DFT results

H2O* → OH* + H* on acac-precovered Mo(110) (2.3 acac/nm²), 1.75 nm² cell, acac: acetylacetonate; harmonic transition-state theory on rev-vdW-DF2 (remark: this method missed its lab check on clean surfaces' barriers; the layer rearranges into a lower form than its reference; the layer has a lower arrangement that the search missed; the barrier may be too high, as the path starts above the reactants' lowest state); log10 of the reverse reaction rate per site in s⁻¹ at unit coverages and 300 °C: -1.6
the reaction SiHCl3* → SiCl3* + H* on Si-terminated IrSi(011) (axes b < a < c) precovered with 19.1 Ir per nm², 1.57 nm² cell; harmonic transition-state theory on rev-vdW-DF2 (remark: this method missed its lab check on clean surfaces' barriers; the surface itself rearranges; it may split as it lands; may be too fast, as any rise to the separated fragments isn't counted; further bonds break past the saddle); log10 of the rate constant of the forward reaction in s⁻¹ at 200 °C: 9.3; log10 of the rate constant of the forward reaction in s⁻¹ at 300 °C: 9.8; log10 of the rate constant of the forward reaction in s⁻¹ at 400 °C: 10.2
gas-phase formation of Nb(CH3O)(CH3)3Cl and HCl from Nb(CH3)3Cl2 and CH3OH by protonolysis; r2SCAN-D4//ωB97X-D3(BJ) (remark: the same calculation in ωB97M-V missed its lab check on transition metals' reaction enthalpies); heat of reaction ΔH at 298 K: -14.7 kJ/mol
interstitial fluorine in amorphous indium zinc oxide (In:Zn = 5:1), mean over 5 sites with 3 In around the defect's anion; HSE06 hybrid DFT (remark: a learned potential made the glass; not checked against measurements; a lower hop is often missed; one hop doesn't show how mobile it is); minimum F jump barrier, charge state -1: 1.10 eV
N_O near the Al2O3/Al0.25Ga0.75N(0001) interface, depth 2.8 Å in a-Al2O3 from interface 1 with the Ga face (0001) of Al0.25Ga0.75N, site with 4 Al neighbours; HISS (remark: one site in one model; shallow levels aren't counted; includes a wider rearrangement of the stack; a more oxidized form may be more stable; its depth differs with its charge); stable charge state at the VBM of Al0.25Ga0.75N: 3 e; q(E_F = E_CBM), Al0.25Ga0.75N: -1 e
wurtzite GaN, Fe replacing Ga adjacent to a N vacancy defect, spin magnetic moments of 4 and 3 μB in charge states 0 and -1, respectively; HSE06 + one-dimensional multiphonon theory (remark: a real capture probably passes through an excited state; other routes probably dominate; such values missed their lab check badly, and real capture can be far faster); σ_p (direct multiphonon, 450 K, q = -1): 5.7e-23 cm²; nonradiative hole capture coefficient at 300 K, direct multiphonon emission, for a centre initially in charge state -1: 3e-17 cm³/s; thermal activation energy of σ_p near 300 K, hole capture by the defect in charge state -1: 0.16 eV
α-quartz SiO2(0001) with 9.7 geminal silanols per nm² after addition of 0.7 HF per nm², recoil ejection of H2O from the surface, H2O given 0.7894 eV along the outward surface normal as one unit, without covalent bonds to the substrate, O 0.68 Å beneath the top atom, 1.44 nm² cell, T = 0 K, one MD run; r2SCAN molecular dynamics (remark: may be off, as the trajectory didn't conserve energy well); largest force drawing H2O back toward the surface: 0.38 eV/Å; vertical displacement of H2O at maximum force: 0.74 Å; polar ejection angle θ of H2O at the moment of escape: 16 degrees; lateral kinetic energy of H2O as it clears the surface: 0.02 eV; ro-vibrational KE of H2O upon detachment from the surface: 0.00 eV; lattice kinetic energy as the departing H2O clears the slab: 0.03 eV
gas-phase reaction Al(CH3)3 + Si(OH)3(Si(OH)3) → Al(Si(OH)3)(CH3)2 + Si(OH)3(CH3), second reactant: a molecular model of an oxygen vacancy, which is an Si-Si bond; surface modeled: silica; transition-state theory with Eckart tunneling on PW6B95-D3(BJ)//ωB97X-D3(BJ) (remark: not checked against measurements; the pair has a much lower bound form, so the molecule may stay on the site instead; another of the model's groups binds in the highest saddle, which may lie too low); log10 k_HPL at 100 °C (k in cm³/molecule/s): -20.5; log10 k_HPL at 200 °C (k in cm³/molecule/s): -19.8; log10 k_HPL at 300 °C (k in cm³/molecule/s): -19.3; log10 k_HPL at 400 °C (k in cm³/molecule/s): -18.9